Computed values

When the (110) face of Sc3BC3 (space group P4/mmm) (4.7 Å film) is calculated with DFT-r2SCAN, the average nearest-neighbor distance is 1.859 Å, the height difference between the highest and lowest nuclei in the film is 2.487 Å and the shortest interatomic distance is 1.463 Å.

We ran DFT-PBEsol on SnPb5SeTeS4 (space group Pm) and found that its formation energy per atom is -0.47 eV per atom.

We ran DFT-HSE06 on a neutral P antisite on the Ni site in NiCs2P2S6 (space group P21/c) (44-atom cell, from the pure elements) and found that its E_form is 3.12 eV.

When the (10-11) face of hcp elemental ruthenium (6.1 Å film) is calculated with DFT (LDA) (remark: doubtful: it includes the strain energy of another functional's geometry), the γ_surf is 3.57 J/m^2.